{"compound": "Rh₆Sn₅B₂", "space_group": "P-62m", "system": "cell and coordinates from the r²SCAN meta-GGA", "method": "r2SCAN with spin–orbit coupling", "(ρ₀λ)_a, constant mean free path [×10⁻¹⁶ Ω m²]": 25.3, "ρ₀λ product along c (constant mean free path approximation) [×10⁻¹⁶ Ω m²]": 22.3, "constant-mean-free-path ρλ (harmonic mean over the three principal axes) [×10⁻¹⁶ Ω m²]": 24.2}
{"compound": "titanium diarsenide (TiAs₂)", "space_group": "Pnnm", "system": "structure optimized with r2SCAN, axes chosen so that b > a > c", "method": "DFT-r2SCAN", "(ρ₀λ)_a, constant mean free path [×10⁻¹⁶ Ω m²]": 115, "ρ₀λ product along b (constant mean free path approximation) [×10⁻¹⁶ Ω m²]": 42.7, "ρ₀λ product along c (constant mean free path approximation) [×10⁻¹⁶ Ω m²]": 58.5, "constant-mean-free-path ρλ (harmonic mean over the three principal axes) [×10⁻¹⁶ Ω m²]": 61.0}
{"compound": "Hf2Al", "space_group": "I4/mcm", "system": "r2SCAN structure", "method": "DFT-PBEsol", "(ρ₀λ)_a, constant mean free path [×10⁻¹⁶ Ω m²]": 16.9, "ρ₀λ product along c (constant mean free path approximation) [×10⁻¹⁶ Ω m²]": 8.86, "constant-mean-free-path ρλ (harmonic mean over the three principal axes) [×10⁻¹⁶ Ω m²]": 13.0}
{"compound": "Lu₂Ni₁₂As₇", "space_group": "P-6", "system": "cell and coordinates from the r²SCAN meta-GGA", "method": "DFT-PBEsol", "(ρ₀λ)_a, constant mean free path [×10⁻¹⁶ Ω m²]": 52.2, "ρ₀λ product along c (constant mean free path approximation) [×10⁻¹⁶ Ω m²]": 14.3, "constant-mean-free-path ρλ (harmonic mean over the three principal axes) [×10⁻¹⁶ Ω m²]": 27.7}